heavily zirconium-doped GaN (P63mc, 6.25% of the gallium replaced, 2.7×10²¹ dopant atoms/cm³), periodic array of neutral dopants, at the undoped r2SCAN lattice, no spin-orbit coupling by r2SCAN (remark: not checked against measurements; dopant states pin the Fermi level, so the carrier count is an estimate) → E − E_VBM of the second-lowest minority-spin Zr d level in the conduction band, band average 4.67 eV, bottom of the second-lowest minority-channel Zr d state in the conduction band, referenced to the valence band top 4.09 eV, highest energy of the second-lowest minority-spin zirconium d level in the conduction band above the valence-band top 5.57 eV, occupancy of the second-lowest spin-minority Zr d band inside the conduction band 0.0 %, zirconium fraction of the second-lowest minority-spin Zr d-derived level in the conduction band 49 %